DFT results

At the PET-OMAD-S (machine-learned potential) level, a neutral Ti vacancy (next to 8 Si and 4 Ti) in Ge1 Si7 Ti8 [P2/m] (32-atom cell, from the pure elements) (remark: doubtful) shows a formation energy E_f of 1.41 eV.
According to PBE, a neutral Mo vacancy (site 2 of 2) in Mo3 S6 Se2 W1 [P6̄m2] (36-atom cell, from the pure elements) (remark: doubtful: it includes the strain energy of another functional's geometry) has a formation energy E_f of 6.55 eV.
At the PET-OMAD-S (machine-learned potential) level, a neutral H interstitial in WMoN2 [Pmm2] (32-atom cell, from the pure elements) shows a formation energy E_f of 1.24 eV.
At the PBEsol level, a neutral Cd vacancy in PbCdTe2 [R-3m] (28-atom cell, from the pure elements) shows a formation energy E_f of 1.28 eV.
At the PET-OMat-S (machine-learned potential) level, a neutral Sn antisite on the Ge site in Ge1 Si6 Sn1 [P4̄2m] (32-atom cell, from the pure elements) shows a formation energy E_f of 0.36 eV.
According to LDA, a neutral Se vacancy in Hg2 S3 Se1 Zn2 [Pmm2] (32-atom cell, from the pure elements) (remark: doubtful: it includes the strain energy of another functional's geometry) has a formation energy E_f of 2.32 eV.
According to PBEsol, neutral O in an interstitial position in AuCu3-type ScIn₃ (32-atom cell, In-rich) has a formation energy E_f of -2.13 eV.
At the PET-MAD-S 1.6 (machine-learned potential) level, a neutral W-on-Ta antisite in TaWTiN3 [P3] (36-atom cell, from the pure elements) shows a formation energy E_f of 1.63 eV.
At the PBEsol level, neutral H in an interstitial position in K₂TaNbO₆ (potassium tantalum niobium oxide) [P4/mmm] (40-atom cell, from the pure elements) shows a formation energy E_f of 3.00 eV.
According to PBE, a neutral Sn antisite on the P site in tin triphosphide [R3̄m] (32-atom cell, P-rich) has a formation energy E_f of 0.58 eV.
According to PET-OMat-S (machine-learned potential), a neutral Al vacancy in In₃AlO₆ (indium aluminum oxide) [R3] (40-atom cell, from the pure elements) has a formation energy E_f of 11.95 eV.
At the r2SCAN+rVV10 level, a neutral Si vacancy (site 1 of 5) in Ge4 Si5 Sn3 [P3m1] (36-atom cell, from the pure elements) (remark: doubtful: it includes the strain energy of another functional's geometry) shows a formation energy E_f of 3.06 eV.
At the MACE-MPA-0 (machine-learned potential) level, a neutral Si vacancy (next to 6 Co, 1 Ni and 6 Si) in Co3NiSi4 [R3] (32-atom cell, from the pure elements) shows a formation energy E_f of 1.46 eV.
According to PBE+D3(BJ), a neutral Te vacancy (site 2 of 2) in Se1 Te2 Zn3 [Cmc2₁] (24-atom cell, from the pure elements) (remark: doubtful: it includes the strain energy of another functional's geometry) has a formation energy E_f of 3.26 eV.
At the rSCAN level, a neutral Ge vacancy (site 8 of 8) in Ge4 Si3 Sn1 [Cm] (48-atom cell, from the pure elements) (remark: doubtful: it includes the strain energy of another functional's geometry) shows a formation energy E_f of 0.87 eV.
At the PET-OMAD-S (machine-learned potential) level, a neutral In vacancy in rock-salt InN [Fm-3m] (32-atom cell, N-rich) shows a formation energy E_f of 4.07 eV.
According to PW91, a neutral As vacancy (next to 4 Al) in GaAl4As5 [Imm2] (30-atom cell, from the pure elements) (remark: doubtful: it includes the strain energy of another functional's geometry) has a formation energy E_f of 3.82 eV.
According to PBE, a neutral Cd vacancy in cadmium sulphide [I4̄m2] (under -0.5% of biaxial strain in the (001) plane, 32-atom cell, S-rich) has a formation energy E_f of 2.78 eV.
According to LDA, a neutral Se-on-Pt antisite in SnPtS2Se2 [P3m1] (24-atom cell, from the pure elements) (remark: doubtful: it includes the strain energy of another functional's geometry) has a formation energy E_f of 1.64 eV.
According to PBE, a neutral Ge antisite on the Ti site (site 2 of 2) in Ge1 Si1 Ti2 [Pmmm] (32-atom cell, from the pure elements) has a formation energy E_f of 1.52 eV.
According to r2SCAN, neutral H in an interstitial position in HfSnS₄ (hafnium tin sulfide) [Imma] (24-atom cell, from the pure elements) has a formation energy E_f of 0.26 eV.
At the LDA level, neutral interstitial Zn in Sc₄MgZnS₈ (scandium magnesium zinc sulfide) [F4̄3m] (28-atom cell, from the pure elements) (remark: doubtful: it includes the strain energy of another functional's geometry) shows a formation energy E_f of 1.12 eV.
At the PBE level, a neutral Ga antisite on the P site in As1 Ga2 P1 [P3m1] (36-atom cell, from the pure elements) (remark: doubtful: it includes the strain energy of another functional's geometry) shows a formation energy E_f of 2.37 eV.
At the PBE+D3(BJ) level, a neutral S-on-Se antisite (site 2 of 2) in In2SeS [P3m1] (32-atom cell, from the pure elements) shows a formation energy E_f of -0.26 eV.
At the PBE level, a neutral O vacancy (site 1 of 6) in HfZr3O8 [Pmm2] (24-atom cell, from the pure elements) shows a formation energy E_f of 5.78 eV.
At the r2SCAN level, a neutral W vacancy in tin tungstate [I4₁md] (24-atom cell, from the pure elements) shows a formation energy E_f of 0.74 eV.
According to MACE-MPA-0+D3(BJ) (machine-learned potential), a neutral W antisite on the Mo site (next to 6 S) in Mo1 S2 Te2 W1 [P3m1] (36-atom cell, from the pure elements) has a formation energy E_f of 0.19 eV.
At the SevenNet-0 (machine-learned potential) level, a neutral W vacancy in Hf-Zr-W compound HfZrW₄ [F4̄3m] (24-atom cell, from the pure elements) shows a formation energy E_f of 2.80 eV.
According to r2SCAN, a neutral Zr antisite on the Ti site in HfZrTiN₃ (hafnium zirconium titanium nitride) [P3m1] (24-atom cell, from the pure elements) has a formation energy E_f of 0.06 eV.
According to revPBE, a neutral Hf vacancy in Hf₂Ge (hafnium germanide) [I4/mcm] (24-atom cell, Hf-rich) (remark: doubtful: it includes the strain energy of another functional's geometry) has a formation energy E_f of 3.66 eV.
According to PBEsol, a neutral O vacancy (site 1 of 6) in MgCdZn4O6 [P3m1] (36-atom cell, from the pure elements) (remark: doubtful: it includes the strain energy of another functional's geometry) has a formation energy E_f of 1.42 eV.
According to PET-OMAD-S (machine-learned potential), neutral interstitial N in VMoN₂ (vanadium molybdenum nitride) [P6̄m2] (32-atom cell, from the pure elements) has a formation energy E_f of 2.71 eV.